Calculated properties

monoclinic HfO₂, osmium substitutional on hafnium, net spin 1 μB at charge -3 and 0 μB at charge -4, in a metastable form at charge -3
functional: HISS
remark: one charge is never the lowest (negative U); such values missed their lab check
vertical optical emission energy, conduction band to defect, charge -3 before capture: 0.45 eV
vertical optical transition energy for electron ionization at q = -4: 2.49 eV

α-quartz SiO₂ [P3₂21, No. 154], interstitial copper atom, net spin 1 μB at charge 0 and 0 μB at charge -1, in a metastable form at charge 0
functional: HISS
remark: one charge is never the lowest (negative U); such values missed their lab check
vertical optical emission energy, conduction band to defect, charge 0 before capture: 3.09 eV
vertical optical transition energy for electron ionization at q = -1: 5.62 eV
vertical PL energy, valence band hole captured by the defect at q = -1: 3.35 eV
vertical optical transition energy for hole ionization at q = 0: 5.88 eV

c-Si, substitutional iron atom, net spin 4 μB at charge 0 and 5 μB at charge -1
functional: DD-r2SCAN
remark: the spin is unsure; such values missed their lab check
vertical optical emission energy, conduction band to defect, charge 0 before capture: 0.62 eV
vertical optical transition energy for electron ionization at q = -1: 0.79 eV
vertical PL energy, valence band hole captured by the defect at q = -1: 0.36 eV
vertical optical transition energy for hole ionization at q = 0: 0.52 eV

4H-SiC [P6₃mc, No. 186], pair made of a carbon vacancy and a gallium substitutional on silicon, on the hexagonal site of Si and the quasi-cubic site of C, net spin 1 μB at charge 0 and 0 μB at charge -1, in a metastable form at charge 0
functional: DD-r2SCAN
remark: a lower electronic state was found; such values missed their lab check
vertical optical emission energy, conduction band to defect, charge 0 before capture: 0.22 eV
vertical optical transition energy for electron ionization at q = -1: 1.50 eV
vertical PL energy, valence band hole captured by the defect at q = -1: 2.00 eV
vertical optical transition energy for hole ionization at q = 0: 3.28 eV

beta-Si₃N₄, osmium substitutional on silicon, net spin 1 μB at charge -1 and 0 μB at charge -2, in a metastable form at charge -2
functional: HISS
remark: one charge is never the lowest (negative U); a lower electronic state was found; such values missed their lab check
vertical optical emission energy, conduction band to defect, charge -1 before capture: 0.60 eV
vertical optical transition energy for electron ionization at q = -2: 2.18 eV
vertical PL energy, valence band hole captured by the defect at q = -2: 4.44 eV
vertical optical transition energy for hole ionization at q = -1: 6.02 eV

wurtzite GaN [P63mc], Co on Ga's site, net spin 4 μB at charge 0 and 3 μB at charge -1
functional: DD-r2SCAN
remark: such values missed their lab check
vertical optical emission energy, conduction band to defect, charge 0 before capture: 1.49 eV
vertical optical transition energy for electron ionization at q = -1: 2.54 eV
vertical PL energy, valence band hole captured by the defect at q = -1: 1.15 eV
vertical optical transition energy for hole ionization at q = 0: 2.20 eV